Calculated properties

[r2SCAN+rVV10] isolated slab with 8 metal-atom layers built from bulk ferroelectric Pca21 Hf0.5Zr0.5O2 in the (011) orientation, polar axis c, Hf and Zr in alternate planes, with 1 × (3 O replaced by 2 N) on each face per 37 Å² cell (remark: not checked against measurements; includes the effect of the field from its faces' net charge; rough, as the bare film leaves this phase): oxygen-to-nitrogen exchange reaction energy of the bare film with NH3, evolving H2O, per 3 O replaced by 2 N (negative when favoured) = 5.065 eV
[LDA on r2SCAN+rVV10 geometries] freestanding polar orthorhombic (Pmn2_1) HfO2 (011) slab with 5 cation layers, indexed on a 3.4 × 5.1 × 3.8 Å cell, 1×2 cell, with 1 × (O²⁻ added on the positive face and O²⁻ taken off on the negative face) per 87 Å² cell (remark: not checked against measurements; includes the effect of the field from its faces' net charge; it may have no barrier to the lower form; rough, as the bare film leaves this phase; only metastable): energy change relative to the bare film per pair of surface charges added (negative = favorable) = 3.633 eV
[LDA on r2SCAN+rVV10 geometries] a free-standing (011) film of 4 cation layers cut from polar orthorhombic (Pca21) ZrO2, polar axis c, with 1 × (OH⁻ added on the positive face and H⁺ added on the negative face) per 38 Å² cell (remark: not checked against measurements; rough, as the bare film leaves this phase): H2O uptake energy of the bare film, normalised to the number of charge pairs placed on its faces (negative if favourable) = -0.901 eV